Calculated properties

| crystal | symmetry | system | method | defect's acceptor level, above the valence-band top [eV] | defect's deepest level, from the nearer band edge [eV] | formation energy of interstitial H⁺ at the valence-band top [eV] |
|---|---|---|---|---|---|---|
| Li₂Cd₂₉Sn₂Te₃₂ | No. 115 | Hᵢ center | r²SCAN, against HSE06's band edges | 0.64 | 0.41 | 1.03 |